Calculated properties

Gd2NiSb2 in P6_3mc, no. 186 | r2SCAN | K_0 78 GPa
Sb2TeO8 in Cmmm, no. 65 | a learned potential, on a structure that the potential relaxed and DFT didn't | MLIP-relaxed volume (no DFT relaxation) 13.06 Å3/atom | E_f (MLIP energy and geometry, not DFT-relaxed) -1.177 eV/atom | ΔE_MLIP vs. competing phases (MLIP-relaxed, not DFT-relaxed) 148 meV per atom